According to r2SCAN+rVV10, layered hexagonal Al$_{0.67}$Sc$_{0.33}$N alloyed with Mg and Si (2.08% and 2.08% of the cation sublattice, respectively), flat layers imposed (unstressed, disorder represented by a single Al$_{30}$Sc$_{16}$SiMgN$_{48}$ quasirandom cell) (remark: not checked against measurements) has an energy relative to the wurtzite phase of 75.0 meV per formula unit.